Calculated properties

r²SCAN+SOC predicts that a sheet of 1T-PtSe2 (P-3m1) (2 layers) has an EA of 4.62 eV.